Computed values

The B_Si–O_i pair in Si (defect charge -1, near-Cs geometry, strictly C1) was studied in DFT-r2SCAN, where its ⟨d(O–Si)⟩ (defect O, 2 neighbors, 64-site cell, 1 k-point) equals 1.611 Å, its ⟨d(B–Si)⟩ (defect B, 4 neighbors, 64-site cell, 1 k-point) equals 2.068 Å and its total spin magnetic moment equals 0 Bohr magnetons.